Computed values

Task: estimate the vdW-DF result for a Sb_{Se} center (site 1 of 2) in InGa3Se2S2 (P3m1) (1 out of 8).
Answer: calculated maximum gap around the Fermi energy 0.421 eV and calculated highest occupied to lowest unoccupied eigenvalue gap 0.000 eV

Task: estimate the PBE result for a neutral O_{i} center in beta-tin nitride (N-rich limit, 28-atom supercell).
Answer: E_f 0.3 eV

Q: What does PBEsol give for the (11-20) Sn2CGe surface (P3m1) (7.9 Å thin film) (remark: doubtful: it includes the strain energy of another functional's geometry)?
A: The surface energy per unit area is 0.5 J m⁻².

Task: estimate the HSE06@PBE result for a 2D sheet of HfZrS4 (C2/m) (thickness 1 layer).
Answer: calculated lowest direct bandgap 2.209 eV

Task: estimate the PET-OMat-S (machine-learned potential) result for the (110) surface of ZrTiN2 (P4/mmm) (11.0 Å film).
Answer: surface energy per unit area 1.1 J m⁻²

Q: What does PBE+D3 give for Zn2CdSSe2 (P1) (remark: doubtful: it includes the strain energy of another functional's geometry)?
A: The enthalpy of formation is -0.7 eV/atom.

Task: estimate the MACE-MPA-0 (machine-learned potential) result for a neutral C interstitial in rock-salt HfC (Fm-3m) (32-atom cell, C-rich) (remark: doubtful).
Answer: E_f 4.2 eV

Experimentally, ZrO2 (monoclinic, P21/c) has a mean surface energy of 3.4 J/m² (surface enthalpy, anhydrous surface, averaged over facets, calorimetry on nanoparticles).
Q: What does LDA give for the (010) monoclinic zirconia surface (P21/c) (7.9 Å thin film) (remark: doubtful: it includes the strain energy of another functional's geometry)?
A: The surface energy per unit area is 2.7 J m⁻².

Task: estimate the PBE+D3 result for an O_{S} center in sulphotsumoite (Bi3Te2S) (1 out of 6) (remark: doubtful: it includes the strain energy of another functional's geometry).
Answer: substitutional energy -0.3 eV

Experiment gives undoped AlN (hexagonal, P63mc) a band gap of 6.28 eV (0 K).
Q: What does PBEsol give for an O_{N} center in wurtzite aluminum nitride (P63mc) (+0.75% (0001) epitaxial strain, dopant fraction 1/18)?
A: The calculated maximum gap around the Fermi energy is 3.588 eV and the calculated highest occupied to lowest unoccupied eigenvalue gap is 0.000 eV.

Task: estimate the r2SCAN result for Ni4SiGe3 (P21/m).
Answer: enthalpy of formation -0.3 eV/atom

Q: What does PBE+D4 give for the (11-20) Ga2NP surface (R3m) (7.0 Å thin film) (remark: doubtful: it includes the strain energy of another functional's geometry)?
A: The surface energy per unit area is 0.8 J m⁻².

Q: What does PBEsol give for a Pb_{In} center in InGaAl2Sb4 (P1) (1 out of 4) (remark: doubtful)?
A: The substitutional energy is 0.9 eV.

Task: estimate the r2SCAN result for the (001) surface of In (Im-3m) (9.3 Å film) (remark: doubtful).
Answer: mean density of states in a window of roughly ±0.2 eV centred on EF 0.415 states/eV per atom

Q: What does r2SCAN give for a neutral B_{i} center in ZrTi3N4 (Cmmm) (32-atom cell, chemical potentials of the pure elements) (remark: doubtful: it includes the strain energy of another functional's geometry)?
A: The E_f is 4.1 eV.

Task: estimate the PBEsol result for a Ta_{Mo} center in W3Mo2 (I4/mmm) (1 out of 10).
Answer: mean density of states in a window of roughly ±0.4 eV centred on EF 0.487 states/eV per atom